With r2SCAN+rVV10, we obtain for a neutral V_In center in Al1 In1 P2 in I-42d, No. 122 a M_tot(with vacancy) − M_tot(pristine) of 3 μ_B.
With r2SCAN, we obtain for Ni2Pd2Pt5 in I4/mmm a net magnetization of 0.51 μB per atom.
With r2SCAN, we obtain for the (110) surface of Cr3Si4 in I4/mmm (no spin) a surface energy γ of 1.93 J m-2.
Calculations on As6 Cd1 Hf1 O24 Sc4 in Cm, No. 8 with r2SCAN yield a calculated density of 5.11 g cm⁻³, a decomposition energy (negative if stable) of 15 meV/atom and an energy of cohesion of 5.33 eV/atom.